- monolayer TiS3 on Mo(110): r2SCAN+rVV10 (remark: the sheet didn't stay whole) Wad (unrelaxed) 5.87 J/m^2, monolayer–substrate separation 1.79 angstrom, contact work function 4.72 eV, change in vacuum level upon adsorption of the 2D material 0.103 eV
- Ti₅Si₃–CdZnTe₂(001) interface: r2SCAN with HSE06 band edges (remark: this method failed a lab check: a barrier's change between two contacts on one III–V crystal; this method failed a lab check: a barrier's change between two nitrides or other such compounds on Si or Ge) n-type SBH 0.954 eV, p-type SBH 0.523 eV
- Fm3̄m Pb(100) deposited on Fm3̄m SnTe(100): r2SCAN+rVV10 d_min (film–substrate) 3.18 angstrom, interfacial dipole shift -0.260 eV
- I4/mcm W₂B(101) deposited on Pm3̄m Po(110): r2SCAN+rVV10 separation work 2.33 J/m^2, d_min (film–substrate) 2.48 angstrom, contact potential Vc -0.0465 eV
- I4/mmm Li₂CN₂(101) on Pnma SrCaSn(001): r2SCAN+rVV10 with HSE06 band edges hole barrier from Li₂CN₂ into SrCaSn -3.65 eV, electron barrier from SrCaSn into Li₂CN₂ 0.652 eV
- F4̄3m InSb(100) on Fm3̄m NaI(100): r2SCAN+rVV10 with HSE06 band edges hole barrier from InSb into NaI 2.61 eV, electron barrier from NaI into InSb -1.77 eV
- C11b Al₂Fe: r²SCAN calculated density 4.82 g/cm3, E_hull (compound itself excluded from the hull) -22 meV atom⁻¹, cohesive energy (E_coh) 4.22 eV atom⁻¹, N(EF) 0.01 per eV per atom
- P6₃/mcm Hf₅Ge₃(0001) deposited on R3̄m Bi₂Te₃(0001): r2SCAN+rVV10 d_min (film–substrate) 2.89 angstrom, interfacial dipole shift -1.68 eV
- Fm3̄m Pd(111) contact on C2/c PrNbO₄(010): r2SCAN+rVV10 with HSE06 band edges (remark: this method failed a lab check: a barrier's change between two metals on one substrate; 4f levels left out) n-type SBH 1.59 eV, p-type SBH 3.65 eV
- I4/m Ga2Te5(100) on R-3m GaGeTe(0001): r2SCAN+rVV10 separation work 0.184 J/m^2, d_min (film–substrate) 3.83 angstrom, interfacial dipole shift 0.0624 eV
- Sc2NiAl8 (P4/mmm): r²SCAN W_adh with Cu(001) (DFT, r²SCAN) 2.93 J/m^2
- P6₃mc GaN(112̄0) on R3̄c Ga₂O₃(011̄2): r2SCAN+rVV10 with HSE06 band edges hole barrier from GaN into Ga₂O₃ 1.57 eV, electron barrier from Ga₂O₃ into GaN 0.135 eV; vs experiment: the interface of GaN with Ga2O3: valence band offset 0.9 eV (GaN's edge is the higher, anodic oxidation, P-F plot), conduction band offset 0.3 eV (Ga2O3's edge is the higher, electron-beam evaporated Ga2O3, XPS)
- Fm3̄m Cu(111) deposited on P2₁/c As₂S₃(010): r2SCAN+rVV10 (remark: this method failed a lab check: work of separation) separation work 0.959 J/m^2
- ZrNBr/MoSe₂ bilayer: HSE06 with r2SCAN's spin-orbit shift calculated band gap Eg of MoSe₂ 1.79 eV, calculated band gap Eg of ZrNBr 2.58 eV
- P4̄m2 CdZnTe₂(112) [zincblende (110)] deposited on I4₁/amd ZrSiO₄(110): r2SCAN+rVV10 separation work 0.433 J/m^2, d_min (film–substrate) 2.06 angstrom, interfacial dipole shift -0.0230 eV
- P-6m2 WC(10-10) on P-6m2 NbN(10-10): r2SCAN+rVV10 d_min (film–substrate) 2.26 angstrom, contact potential Vc -0.220 eV
- I4̄2d MgGeP₂(110) deposited on Cmce KO(110): r2SCAN+rVV10 separation work 0.635 J/m^2, d_min (film–substrate) 1.98 angstrom, interfacial dipole shift 2.28 eV
- P63/mmc Be(10-10) on I-42d CuBS2(110): r2SCAN+rVV10 with HSE06 band edges (remark: this method failed a lab check: a barrier's change between two metals on one substrate) n-type SBH 1.08 eV, p-type SBH 1.65 eV
- Cm ScAl₃N₄(010) [wurtzite (11-20)] on Pna2₁ ZnGeN₂(010): r2SCAN+rVV10 with HSE06 band edges hole barrier from ScAl₃N₄ into ZnGeN₂ -0.724 eV, electron barrier from ZnGeN₂ into ScAl₃N₄ 1.05 eV
- β-Ga₁.₇₅In₀.₂₅O₃/β-AlGaO₃ heterojunction, strained to β-Ga₂O₃ (010): a dielectric-dependent hybrid+SOC electron barrier from β-Ga1.75In0.25O3 into β-AlGaO3 1.29 eV, calculated band gap Eg of β-Ga1.75In0.25O3 4.85 eV, calculated band gap Eg of β-AlGaO₃ 6.12 eV
- P6₃/mmc K₃Sb(0001) on P4₂/mnm TiO₂(101): r2SCAN+rVV10 with HSE06 band edges hole barrier from K₃Sb into TiO₂ 2.62 eV, electron barrier from TiO₂ into K₃Sb 0.119 eV
- P3̄1c Ti₃O(0001) deposited on Fm3̄m Cu(111): r2SCAN+rVV10 separation work 4.12 J/m^2, d_min (film–substrate) 2.44 angstrom, contact potential Vc -0.148 eV
- Fm3̄m Pt(111) deposited on R3̄m Tl₂O(0001): r2SCAN+rVV10 (remark: this method failed a lab check: work of separation) separation work 1.50 J/m^2
- F-43m AlP(100) on R-3m RbNdS2(10-14), fit 2: r2SCAN+rVV10 with HSE06 band edges (remark: 4f levels left out) hole barrier from AlP into RbNdS₂ -0.623 eV, electron barrier from RbNdS₂ into AlP -1.43 eV